Simulation summary

## AlAgTi$_2$ (P4/mmm, No. 123)
r2SCAN meta-GGA results
imaginary dielectric function ε$_2$ (interband only) at 3 eV: 12
imaginary dielectric function ε$_2$ (interband only) at 5 eV: 6.2